Relaxed structures from a DFT study of interstitial Na at the perfect screw dislocation in ZnTe (F-43m)

They can include metastable forms and reference structures, such as a clean host or a free molecule. Learned potentials proposed many of the starting structures, and made any amorphous part.

The defect in the dipole's cell (NaTe288Zn288, charge -1), relaxed in r2SCAN:
577
Lattice="22.9788 -21.1906 2.1604 22.2197 21.1906 -2.162 0 0 17.2967" pbc="T T T"
Zn 32.447 11.045 -1.041
Te 14.9 10.068 -0.836
Te 29.928 10.215 -0.827
Zn 14.915 7.421 -0.736
Zn 17.398 10.958 -0.671
Zn 27.392 14.603 -0.673
Te 19.935 6.574 -0.56
Te 27.439 6.664 -0.629
Te 22.415 10.138 -0.598
Zn 24.908 11.047 -0.64
Te 17.392 13.603 -0.646
Te 24.899 13.698 -0.578
Zn 22.425 7.489 -0.537
Zn 19.879 14.514 -0.549
Zn 19.962 3.926 -0.378
Te 19.853 17.16 -0.391
Zn 22.327 18.082 -0.368
Te 22.234 20.724 -0.076
Zn 17.65 0.371 0.049
Zn 25.046 0.467 -0.014
Te 15.205 -0.558 0.146
Te 29.91 -0.463 0.14
Zn 22.703 -3.113 0.33
Te 6.108 3.155 0.34
Te 27.738 -3.947 0.456
Zn 38.761 3.866 0.485
Zn 15.228 -3.175 0.554
Zn 30.262 -3.108 0.621
Zn 8.558 4.097 0.642
Te 36.273 2.956 0.708
Te 8.598 6.717 0.77
Te 32.834 -7.534 0.908
Zn 12.742 -6.67 0.958
Te 12.738 -4.038 0.965
Zn 33.72 7.481 0.97
Zn 11.134 7.482 1.144
Te 11.124 10.127 1.052
Te 33.713 10.14 1.076
Te 10.221 -7.491 1.241
Zn 35.357 -6.724 1.225
Te 35.359 -4.1 1.262
Te 31.181 6.736 1.294
Zn 13.641 10.963 1.296
Te 13.692 2.941 1.417
Zn 31.153 4.115 1.434
Zn 28.668 11.092 1.362
Zn 7.661 -3.082 1.542
Te 16.171 6.522 1.462
Zn 26.185 7.531 1.544
Te 18.659 10.085 1.505
Te 26.175 10.184 1.507
Te 28.667 13.743 1.455
Zn 16.129 14.489 1.505
Zn 37.835 -3.171 1.627
Zn 16.18 3.862 1.643
Te 23.692 6.625 1.631
Zn 18.664 7.434 1.581
Zn 21.15 10.997 1.563
Te 21.143 13.647 1.607
Zn 23.63 14.56 1.601
Te 5.148 -3.935 1.664
Te 28.686 3.148 1.706
Te 21.243 3.056 1.817
Zn 23.725 3.977 1.811
Te 23.602 17.209 1.764
Te 7.42 -0.412 1.97
Te 37.784 -0.565 2.055
Zn 40.224 0.364 2.111
Zn 2.468 0.473 2.081
Te 18.901 -0.516 2.235
Te 26.226 -0.44 2.201
Zn 13.82 0.311 2.211
Zn 21.356 0.419 2.168
Zn 28.652 0.526 2.197
Zn 24.085 -17.204 2.447
Zn 9.684 0.693 2.442
Te 21.616 -18.132 2.459
Te 23.957 -3.994 2.521
Zn 18.963 -3.156 2.531
Zn 4.839 4.042 2.515
Te 24.063 -14.561 2.631
Zn 26.441 -3.075 2.566
Te 40.064 2.998 2.588
Zn 19.024 -13.755 2.703
Zn 26.546 -13.646 2.695
Zn 21.514 -10.196 2.721
Te 21.508 -7.549 2.692
Zn 23.996 -6.638 2.681
Te 16.488 -4.068 2.707
Te 16.533 -14.66 2.829
Te 19.024 -11.104 2.794
Te 26.548 -11.003 2.754
Te 29.045 -7.461 2.822
Zn 16.5 -6.706 2.82
Te 31.578 -3.95 2.835
Te 9.87 3.252 2.834
Zn 29.044 -10.102 2.892
Zn 14.005 -10.213 3.018
Zn 31.561 -6.591 3.006
Zn 34.9 3.909 3.036
Te 14.001 -7.568 3.084
Te 34.15 -0.492 3.138
Te 34.981 6.573 3.08
Zn 11.5 -3.09 3.159
Zn 34.097 -3.054 3.349
Zn 32.451 11.052 3.282
Te 36.614 -7.588 3.425
Zn 8.961 -6.577 3.449
Te 11.643 -0.499 3.434
Te 12.4 6.571 3.361
Te 32.408 3.135 3.48
Zn 12.446 3.921 3.468
Zn 29.925 7.595 3.49
Te 14.904 10.069 3.483
Te 29.929 10.235 3.501
Te 8.97 -3.918 3.63
Zn 14.917 7.422 3.586
Zn 27.393 14.603 3.647
Te 27.441 6.674 3.703
Te 22.417 10.139 3.725
Zn 17.399 10.964 3.651
Zn 24.908 11.052 3.678
Te 17.393 13.609 3.672
Te 24.899 13.702 3.744
Te 39.087 -4.062 3.803
Te 19.937 6.575 3.764
Zn 22.427 7.488 3.785
Zn 19.88 14.518 3.773
Zn 3.865 -3.069 3.868
Zn 41.56 -3.149 3.945
Te 17.487 2.998 3.866
Zn 19.966 3.926 3.946
Zn 27.472 4.023 3.89
Te 19.856 17.163 3.926
Te 24.986 3.107 3.996
Zn 22.331 18.083 3.953
Te 3.73 -0.424 4.2
Zn 6.166 0.543 4.188
Te 22.239 20.726 4.235
Te 29.922 -0.471 4.278
Te 41.484 -0.51 4.252
Zn 36.308 0.296 4.31
Zn 43.94 0.422 4.276
Te 22.585 -0.471 4.369
Zn 17.654 0.372 4.377
Zn 25.037 0.469 4.35
Te 15.209 -0.556 4.473
Te 25.354 -18.083 4.585
Zn 32.32 0.605 4.617
Zn 20.317 -17.265 4.656
Te 20.222 -4.034 4.707
Zn 22.699 -3.112 4.66
Te 6.109 3.157 4.663
Te 20.303 -14.616 4.84
Zn 22.787 -13.702 4.804
Te 27.708 -3.968 4.77
Zn 38.731 3.869 4.809
Te 27.815 -14.512 4.859
Te 22.783 -11.056 4.878
Zn 25.273 -10.148 4.907
Te 25.263 -7.505 4.858
Zn 20.248 -6.678 4.852
Zn 15.232 -3.172 4.879
Zn 30.2 -3.063 4.863
Zn 15.267 -13.763 5.032
Zn 17.762 -10.229 4.974
Te 17.76 -7.582 4.971
Zn 27.757 -6.605 4.952
Te 36.252 2.956 5.038
Zn 8.559 4.101 4.965
Zn 30.302 -13.608 5.066
Te 15.264 -11.108 5.147
Te 30.312 -10.973 5.08
Te 8.599 6.722 5.093
Te 32.828 -7.5 5.219
Zn 32.833 -10.144 5.325
Zn 12.745 -6.666 5.282
Te 12.741 -4.034 5.289
Zn 33.725 7.506 5.295
Te 11.123 10.138 5.369
Te 33.719 10.162 5.403
Zn 35.341 -6.663 5.542
Te 35.343 -4.029 5.54
Zn 11.133 7.492 5.464
Te 10.224 -7.484 5.563
Te 31.199 6.74 5.61
Zn 13.641 10.971 5.607
Te 13.693 2.943 5.741
Zn 31.258 4.101 5.688
Zn 28.67 11.106 5.69
Te 16.172 6.526 5.785
Te 18.659 10.09 5.827
Te 26.174 10.204 5.83
Te 28.669 13.754 5.78
Zn 16.127 14.495 5.821
Zn 7.661 -3.081 5.866
Zn 18.666 7.438 5.904
Zn 26.177 7.557 5.858
Zn 21.151 11.001 5.886
Te 21.142 13.651 5.931
Zn 23.63 14.56 5.926
Te 5.148 -3.934 5.987
Zn 37.818 -3.156 5.967
Te 28.766 3.142 6.027
Zn 16.181 3.865 5.966
Te 23.693 6.631 5.956
Te 21.244 3.06 6.145
Zn 23.725 3.982 6.135
Te 23.599 17.21 6.09
Te 7.418 -0.411 6.294
Te 37.737 -0.534 6.367
Zn 40.194 0.387 6.432
Zn 2.472 0.475 6.399
Zn 28.772 0.486 6.389
Te 26.301 -0.423 6.534
Zn 13.822 0.314 6.535
Zn 21.356 0.425 6.505
Te 18.903 -0.512 6.567
Te 21.61 -18.132 6.779
Zn 24.081 -17.204 6.769
Te 23.968 -3.985 6.847
Zn 9.682 0.695 6.766
Zn 4.84 4.044 6.838
Zn 18.97 -3.152 6.86
Zn 26.451 -3.058 6.885
Zn 32.676 0.798 6.89
Te 40.067 3.017 6.905
Te 24.062 -14.561 6.953
Zn 19.025 -13.752 7.026
Zn 26.546 -13.643 7.019
Zn 21.518 -10.191 7.045
Te 21.514 -7.543 7.016
Zn 24.003 -6.631 7.005
Te 16.494 -4.062 7.034
Te 19.029 -11.099 7.117
Te 26.549 -11 7.077
Te 29.049 -7.455 7.141
Zn 16.505 -6.699 7.145
Te 31.555 -3.916 7.116
Te 16.537 -14.654 7.152
Zn 29.046 -10.096 7.216
Te 9.87 3.254 7.157
Zn 14.012 -10.201 7.342
Zn 31.56 -6.558 7.32
Zn 35.019 3.968 7.312
Te 14.006 -7.558 7.409
Te 35.014 6.626 7.403
Zn 11.502 -3.086 7.483
Zn 32.455 11.063 7.607
Te 36.615 -7.582 7.726
Zn 34.095 -3.12 7.652
Te 12.399 6.575 7.681
Zn 8.964 -6.572 7.773
Te 11.643 -0.495 7.757
Zn 12.444 3.924 7.79
Zn 29.939 7.601 7.792
Te 14.899 10.077 7.803
Te 29.934 10.243 7.824
Te 32.501 3.308 7.853
Zn 14.915 7.429 7.907
Te 8.972 -3.913 7.954
Te 27.444 6.707 8.011
Te 22.417 10.143 8.049
Zn 17.396 10.968 7.973
Zn 24.91 11.051 8.009
Te 17.388 13.614 7.993
Zn 27.394 14.603 7.975
Te 39.1 -4.056 8.118
Zn 27.48 4.069 8.135
Te 19.938 6.579 8.088
Zn 22.427 7.494 8.108
Te 24.9 13.702 8.071
Zn 19.875 14.522 8.096
Zn 3.863 -3.07 8.192
Te 17.486 3.001 8.19
Zn 41.572 -3.142 8.261
Te 25.005 3.115 8.313
Zn 19.963 3.931 8.269
Te 19.849 17.169 8.253
Zn 22.326 18.086 8.279
Te 34.155 -0.671 8.423
Te 41.506 -0.5 8.546
Te 3.724 -0.424 8.524
Zn 6.161 0.542 8.512
Te 30.121 -0.394 8.556
Zn 36.513 0.335 8.638
Zn 43.959 0.43 8.584
Te 22.229 20.729 8.562
Te 22.614 -0.462 8.696
Zn 17.652 0.376 8.704
Zn 25.07 0.473 8.66
Te 15.208 -0.553 8.798
Te 25.355 -18.081 8.905
Zn 20.323 -17.257 8.975
Te 20.239 -4.022 9.035
Zn 22.719 -3.104 8.988
Te 6.107 3.156 8.986
Zn 22.792 -13.694 9.127
Te 27.748 -3.94 9.083
Zn 38.769 3.889 9.136
Te 20.309 -14.608 9.163
Te 27.816 -14.51 9.182
Te 22.791 -11.046 9.202
Zn 25.281 -10.134 9.23
Te 25.279 -7.488 9.182
Zn 20.26 -6.666 9.177
Zn 15.233 -3.169 9.204
Zn 30.234 -3.004 9.177
Zn 17.778 -10.211 9.297
Te 17.773 -7.567 9.296
Zn 27.776 -6.585 9.271
Te 36.302 2.97 9.349
Zn 8.557 4.1 9.288
Zn 15.295 -13.729 9.353
Zn 30.302 -13.606 9.389
Te 30.313 -10.972 9.403
Te 8.598 6.72 9.416
Te 15.282 -11.08 9.472
Te 32.834 -7.494 9.534
Zn 32.831 -10.137 9.644
Zn 12.748 -6.66 9.606
Te 12.743 -4.029 9.614
Zn 33.747 7.524 9.618
Te 11.122 10.134 9.688
Te 33.726 10.176 9.729
Zn 11.132 7.489 9.787
Te 10.226 -7.475 9.889
Zn 35.37 -6.723 9.881
Te 35.388 -4.112 9.872
Te 31.205 6.793 9.943
Zn 13.644 10.952 9.944
Zn 28.673 11.096 10.019
Te 13.69 2.943 10.063
Zn 31.304 4.185 10.084
Te 16.169 6.527 10.106
Te 18.657 10.09 10.148
Te 28.669 13.747 10.107
Zn 7.661 -3.081 10.19
Zn 18.662 7.439 10.226
Zn 26.188 7.541 10.194
Te 26.177 10.192 10.159
Zn 21.149 11.001 10.209
Zn 16.13 14.482 10.155
Zn 23.629 14.562 10.249
Te 5.148 -3.934 10.312
Zn 37.836 -3.172 10.29
Zn 28.579 0.702 10.255
Te 28.754 3.281 10.329
Zn 16.177 3.867 10.287
Te 23.695 6.636 10.279
Te 21.141 13.651 10.252
Na 32.245 0.697 10.424
Zn 23.723 3.99 10.441
Te 23.6 17.212 10.412
Te 21.245 3.063 10.464
Te 7.416 -0.412 10.616
Te 37.884 -0.543 10.704
Zn 2.465 0.474 10.724
Zn 21.366 0.429 10.826
Zn 40.307 0.397 10.762
Te 18.911 -0.507 10.889
Te 26.342 -0.424 10.879
Zn 13.815 0.314 10.858
Te 21.618 -18.125 11.098
Zn 24.087 -17.198 11.091
Zn 9.678 0.695 11.09
Te 24.002 -3.968 11.175
Zn 18.973 -3.148 11.182
Zn 26.509 -3.084 11.22
Te 40.1 3.023 11.229
Zn 4.839 4.043 11.162
Te 24.067 -14.555 11.276
Zn 26.55 -13.638 11.342
Te 21.529 -7.53 11.34
Zn 24.019 -6.617 11.33
Zn 19.04 -13.739 11.351
Te 19.04 -11.087 11.442
Te 26.554 -10.993 11.4
Zn 21.529 -10.179 11.369
Te 16.497 -4.057 11.357
Te 16.553 -14.637 11.476
Zn 29.05 -10.089 11.539
Te 29.059 -7.446 11.463
Zn 16.51 -6.694 11.469
Te 31.578 -3.903 11.457
Te 9.868 3.253 11.48
Zn 31.57 -6.548 11.634
Zn 34.978 3.942 11.626
Zn 14.02 -10.191 11.667
Te 14.011 -7.549 11.734
Te 35.011 6.603 11.723
Zn 11.499 -3.086 11.809
Zn 32.452 11.056 11.936
Zn 34.147 -3.184 11.98
Te 12.398 6.571 12.005
Te 36.62 -7.604 12.078
Zn 8.963 -6.573 12.1
Te 11.638 -0.495 12.082
Te 32.498 3.167 12.143
Zn 12.443 3.922 12.115
Zn 29.936 7.59 12.148
Te 14.904 10.062 12.134
Te 34.315 -0.592 12.207
Zn 14.917 7.417 12.235
Te 29.931 10.232 12.16
Te 8.969 -3.914 12.279
Zn 17.4 10.957 12.299
Zn 24.908 11.05 12.331
Te 17.396 13.602 12.321
Zn 27.392 14.603 12.298
Te 19.934 6.58 12.41
Te 27.446 6.675 12.355
Zn 22.424 7.493 12.431
Te 22.415 10.143 12.373
Te 24.898 13.701 12.394
Zn 19.881 14.514 12.423
Te 39.095 -4.068 12.458
Zn 3.864 -3.069 12.516
Te 17.482 3.002 12.511
Zn 27.456 4.023 12.526
Zn 41.567 -3.148 12.597
Te 24.978 3.12 12.634
Zn 19.96 3.932 12.589
Te 19.858 17.159 12.578
Zn 22.332 18.082 12.604
Te 3.725 -0.423 12.846
Zn 6.162 0.541 12.835
Te 41.516 -0.507 12.913
Zn 36.61 0.326 12.943
Zn 43.967 0.426 12.929
Te 22.245 20.724 12.894
Te 22.628 -0.461 13.011
Zn 17.646 0.376 13.021
Zn 25.083 0.497 13.002
Te 15.203 -0.554 13.119
Te 25.354 -18.081 13.23
Zn 20.347 -17.245 13.301
Zn 22.721 -3.104 13.309
Te 30.414 -0.436 13.314
Te 6.106 3.155 13.31
Te 20.241 -4.022 13.355
Te 27.794 -3.928 13.429
Te 20.319 -14.599 13.488
Te 27.815 -14.511 13.506
Zn 22.802 -13.687 13.452
Te 22.798 -11.04 13.527
Te 25.29 -7.482 13.507
Zn 20.261 -6.667 13.499
Zn 15.23 -3.17 13.527
Zn 38.789 3.892 13.452
Zn 17.777 -10.214 13.621
Zn 25.288 -10.129 13.553
Te 17.773 -7.569 13.619
Zn 27.789 -6.576 13.594
Zn 30.317 -3.047 13.595
Te 36.319 2.959 13.644
Zn 8.557 4.098 13.613
Zn 15.292 -13.737 13.675
Zn 30.302 -13.609 13.713
Te 30.311 -10.975 13.727
Te 8.597 6.718 13.74
Te 15.279 -11.087 13.796
Te 32.826 -7.506 13.857
Zn 12.745 -6.663 13.932
Te 12.739 -4.032 13.939
Zn 33.725 7.483 13.931
Zn 32.833 -10.149 13.965
Te 11.121 10.129 14.014
Zn 11.131 7.484 14.111
Te 33.713 10.14 14.053
Te 10.223 -7.482 14.216
Zn 35.351 -6.718 14.209
Te 35.353 -4.091 14.233
Zn 32.855 -0.372 14.241
Zn 31.187 4.034 14.276
Te 31.2 6.685 14.266
Zn 13.641 10.948 14.266
Zn 28.666 11.101 14.343
Te 13.69 2.942 14.389
Te 16.17 6.523 14.436
Te 28.666 13.749 14.431
Zn 7.659 -3.081 14.515
Zn 26.178 7.541 14.518
Te 18.658 10.086 14.477
Te 26.172 10.192 14.482
Zn 21.15 10.997 14.536
Zn 16.134 14.469 14.477
Te 5.146 -3.934 14.636
Zn 37.826 -3.202 14.628
Zn 16.179 3.863 14.615
Te 23.687 6.633 14.603
Zn 18.664 7.435 14.553
Te 21.142 13.647 14.58
Zn 23.63 14.559 14.576
Te 28.724 3.106 14.673
Te 23.6 17.208 14.74
Te 21.234 3.058 14.785
Zn 23.709 3.988 14.779
Te 7.415 -0.412 14.942
Te 37.818 -0.568 15.067
Zn 21.352 0.422 15.134
Zn 40.262 0.385 15.11
Zn 2.477 0.474 15.052
Zn 28.805 0.457 15.136
Te 18.9 -0.514 15.204
Te 26.334 -0.432 15.174
Zn 13.816 0.313 15.183
Te 21.622 -18.128 15.428
Zn 24.09 -17.202 15.419
Zn 9.678 0.693 15.415
Te 23.985 -3.983 15.495
Zn 18.966 -3.154 15.501
Zn 26.475 -3.074 15.53
Zn 4.84 4.04 15.488
Te 24.065 -14.559 15.603
Te 40.085 3.012 15.558
Zn 19.041 -13.741 15.676
Zn 26.547 -13.646 15.667
Te 26.545 -11.004 15.726
Zn 21.526 -10.185 15.693
Te 21.522 -7.538 15.664
Zn 24.012 -6.629 15.652
Te 16.49 -4.066 15.679
Te 16.551 -14.64 15.799
Te 19.036 -11.091 15.766
Te 29.039 -7.471 15.795
Zn 16.502 -6.704 15.792
Te 31.552 -4.014 15.84
Te 9.868 3.252 15.805
Zn 29.041 -10.11 15.865
Zn 35.057 3.897 15.916
Zn 14.007 -10.211 15.99
Zn 31.564 -6.654 15.995
Te 34.987 6.562 16.044
Te 14.002 -7.566 16.058
Zn 11.498 -3.088 16.133
Te 12.398 6.572 16.331
Te 36.621 -7.608 16.392
Zn 8.961 -6.575 16.424
Zn 34.061 -3.292 16.378
Te 11.639 -0.497 16.407
Zn 12.444 3.921 16.44
Zn 29.928 7.569 16.441
Te 34.09 -0.629 16.542
Te 32.454 3.268 16.49
Te 8.969 -3.916 16.603
Te 39.104 -4.083 16.777
Zn 3.863 -3.07 16.842
Te 17.484 2.997 16.838
Zn 27.455 4.014 16.819
Zn 41.574 -3.154 16.916
Te 24.972 3.104 16.952
Te 41.518 -0.516 17.23
Te 3.727 -0.425 17.176
Zn 36.526 0.389 17.25
Zn 43.966 0.425 17.248
Zn 6.163 0.541 17.163
Zn 32.085 0.813 17.153
Te 22.591 -0.473 17.322
Te 25.355 -18.083 17.557
Zn 20.339 -17.257 17.628
Te 20.224 -4.033 17.676
Te 20.31 -14.61 17.814
Te 27.814 -14.515 17.832
Zn 22.794 -13.696 17.777
Te 25.273 -7.495 17.833
Zn 20.25 -6.678 17.822
Te 22.789 -11.05 17.852
Zn 17.764 -10.228 17.945
Zn 25.279 -10.141 17.88
Te 17.761 -7.582 17.943
Zn 27.77 -6.594 17.927
Zn 15.275 -13.762 18
Zn 30.301 -13.616 18.039
Te 15.265 -11.109 18.119
Te 30.309 -10.983 18.053
Zn 32.834 -10.172 18.301
